DFT results

1. a-Si₃N₄ with an areal density of 4.3 per nm² for NH₂ and 4.3 per nm² for NH, RuO4 adsorbed on a full inhibitor layer of butylamine (bound by BuNH2 → C4H11N*; 1.7 per nm²), less one molecule per cell,, 1.16 nm² supercell: HSE06-D3(BJ)//r2SCAN+rVV10 (remark: not checked against measurements; a better pose may have been missed; one patch of a glass that a learned potential made; the adsorbed precursor is ionized, so this holds only at about one per cell; the slab has a lower form) molecular adsorption energy (negative if bound) -0.79 eV
2. initially bare amorphous InGaZnO4, after adsorbing 6.0 HF per nm², 1.16 nm² cell: r2SCAN+rVV10 (remark: a rebuilt layer, which a real surface needn't reach; from a provisional projection; one patch of a glass that a learned potential made) mean ICOHP of the intact back bonds to O before the modification (surface Zn bonded to 1 F of the added atoms) -1.81 eV, mean ICOHP of the intact back bonds to O after the modification (surface Zn bonded to 1 F of the added atoms) -1.59 eV